Calculated properties

MnSiO3 (space group R-3) was studied in r2SCAN+rVV10, where its magnetization M equals 0.00 μB per atom.
Within r2SCAN+rVV10, CaMnS2O8 (space group C2/m) is found to have a magnetization M of 0.42 μB per atom.
Within r2SCAN, MnCo2CuN (space group P4/mmm, #123) is found to have a magnetization M of 1.32 μB per atom.
MnIr2 (space group Cmmm) (+2.4% uniaxial strain along [010]) was studied in r2SCAN+rVV10, where its magnetization M equals 0.92 μB per atom.
CuMoO4-III (space group P-1) (-1.5% biaxial strain in the (010) plane) was studied in LDA (remark: not the ground state), where its magnetization M equals 0.00 μB per atom.
GdOF (space group P4/nmm) was studied in PBEsol+SOC, where its magnetization M equals 2.32 μB per atom.
Fe3Ir (space group Pm-3n) was studied in PBEsol, where its magnetization M equals 1.91 μB per atom.
Within HSE12, CaFe2Si2 (space group I4/mmm, #139) (-1% uniaxial deformation along [100]) is found to have a magnetization M of 1.21 μB per atom.
Within r2SCAN, CrTaF6 (space group Fm-3m, #225) (remark: doubtful: two programs disagree under PBEsol) is found to have a magnetization M of 0.62 μB per atom.
TiWS2Te2 (space group P-6m2, #187) (ε = +2% along [11-20], all other strain components zero) was studied in optB88-vdW (remark: doubtful: the cells may be in different spin or electronic states, so their differences needn't come from the stated change), where its magnetization M equals 0.03 μB per atom.
Within PBEsol+SOC, WCu5 (space group R32, #155) is found to have a magnetization M of 0.05 μB per atom.
HfMnRu2 (space group P4/mmm) was studied in PBEsol, where its magnetization M equals 0.83 μB per atom.
RbFeS2 (space group C2/c, #15) (lattice fixed to that of RbFeSe2) was studied in GAM, where its magnetization M equals 0.00 μB per atom.
Fe2CuAl3 (space group P4/mmm, #123) (ε = +1.5% along [110], all other strain components zero) was studied in TM, where its magnetization M equals 0.02 μB per atom.
Within r2SCAN, Na2Fe2OTe2 (space group I4/mmm, #139) is found to have a magnetization M of 1.14 μB per atom.
NaTiFeBiO6 (space group R3, #146) was studied in AM05, where its magnetization M equals 0.20 μB per atom.
Within TASK, ErMnIr4 (space group F-43m, #216) (lattice fixed to that of ErMnCo4) is found to have a magnetization M of 1.30 μB per atom.
Within mBEEF, Sc2CrAuC (space group P4/mmm, #123) (at a pressure of 4 GPa) is found to have a magnetization M of 0.48 μB per atom.
Zr6Ga2FeN3 (space group C2/m, #12) was studied in PBEsol, where its magnetization M equals 0.15 μB per atom.
VClBr3 (space group Pmn2_1, #31) was studied in PBEsol+SOC, where its magnetization M equals 0.20 μB per atom.
Within r2SCAN, Ag2MnZrSe4 (space group Fmm2, #42) is found to have a magnetization M of 0.00 μB per atom.
AgCuF6 (space group R-3, #148) (+1.2% (11-20) biaxial strain) was studied in HSE06, where its magnetization M equals 0.00 μB per atom.
Within TM, L12 MnNi3 (space group Pm-3m) (-1.6% biaxial strain in the (001) plane) is found to have a magnetization M of 1.27 μB per atom. Experimentally, unstrained MnNi3 (Cu3Au(L1_2) type, ordered, Pm-3m) has a saturation moment per atom of 1.1 μB (extrapolated to 0 K, highest reported value).
Within r2SCAN+rVV10, VTaO4 (space group I4_1md, #109) is found to have a magnetization M of 0.33 μB per atom.
Within TASK, WFe2Ni (space group P4/mmm, #123) (at a pressure of 2.5 GPa) (remark: doubtful) is found to have a magnetization M of 0.55 μB per atom.
Within r2SCAN, YMn2SnSi (space group Cmcm, #63) is found to have a magnetization M of 1.46 μB per atom.
VAu (space group P4/nmm, #129) was studied in LDA, where its magnetization M equals 0.16 μB per atom.
Within TASK, VInBiF6 (space group P3, #143) is found to have a magnetization M of 0.33 μB per atom.
Within BEEF-vdW, ScIrFeGa (space group F-43m, #216) is found to have a magnetization M of 0.21 μB per atom.
Rh3CoGa2 (space group P-3m1, #164) was studied in MN15-L, where its magnetization M equals 0.49 μB per atom.
Within LDA, Cd2Fe3Si (space group R-3m, #166) is found to have a magnetization M of 0.87 μB per atom.
Within r2SCAN, Hf2VW (space group Fm-3m, #225) (remark: doubtful) is found to have a magnetization M of 0.64 μB per atom.